We ran MACE-MPA-0 (machine-learned potential) on Al$_{2}$VTi$_{3}$C$_{2}$ in P3m1 and found that its cell volume per atom is 13.3 Å³ per atom.
When Ni$_{2}$PtCo$_{5}$ in I4/mmm is calculated with PET-OMat-S (machine-learned potential), the cell volume per atom is 11.6 Å³ per atom.